First-principles data

compound & space group & system & functional & remark & substitution energy [eV] \\
\hline
Nb3V8Al & P3m1 & Ti substituting for V (site 2 of 4), 1 in 24 & r2SCAN+SOC & doubtful: it includes the strain energy of another functional's geometry & 0.37 \\